NbO10P2Sb [P4mm] / DFT-PBEsol (remark: doubtful: the cell and its end members may not have kept one structure) / energy of mixing ΔE_mix (reference states: NbPO5 and SbPO5, both in space group P4/nmm): 3.102 meV/atom